Simulation summary

Crystal & Case & Theory & Remark & O K-edge XANES onset energy at σ = 0.25 Mb [eV] & Intensity-weighted mean energy of the O K-edge absorption (528–548 eV) [eV] & Energy of the 1st of 3 peaks in the oxygen K-edge X-ray absorption spectrum [eV] & O K-edge absorption peak energy (2nd of 3 peaks) [eV] & Position of the 3rd of 3 oxygen K-edge X-ray absorption peaks [eV] \\
\hline
InGaZnO$_{4}$ (amorphous, quench rate = 3 K/ps) & O atom (of a hydroxyl; neighbours Ga at 1.87 Å (which has 4 O), Zn at 2.00 Å (4 O); H at 0.989 Å; 0.99 Å from the defect) at interstitial H (charge +1; as a hydroxyl; nearest metals Ga at 2.3 Å, Zn at 2.4 Å, Zn at 2.5 Å, Ga at 2.6 Å and Zn at 3.2 Å), convolved with a 1 eV broadening function, energies calibrated on the observed peak of ZnO & r2SCAN with half a core hole & such values missed their lab check; a learned potential made the glass & 534.13 & 540.28 & 536.3 & 540.2 & 546.1 \\